Calculated properties

Mn substituting for Si at the coincidence interface of tetragonal MoSi2(110) with N-terminated TiN(111) (substituting for Si 1.3 Å from the interface plane, one solute atom per 0.71 nm², matched at 4:9 surface cells, rotated by 0.1°, TiN strained by 0.9% and 0.6%) was studied in r2SCAN (remark: not checked against measurements; an idealized interface, with no sites tried inside the TiN), where its E_seg relative to a substitutional site in bulk MoSi2 (negative if bound) equals -1.04 eV. tetragonal MoSi2(110) ∥ Ru(0001) coincidence interface with Si on an Mo site (1 antisite/1.24 nm², supercell matching 7:19 surface cells, rotation θ = 4.2°, ε(Ru) = 1.6%, 1.3%) was studied in RPBE (remark: not checked against measurements; an idealized interface, with no sites tried inside the Ru; a lower structure may exist; a lower, rearranged form isn't counted), where its lowest segregation energy, referenced to a substitutional site in bulk MoSi2 (negative values favour segregation) equals -3.30 eV.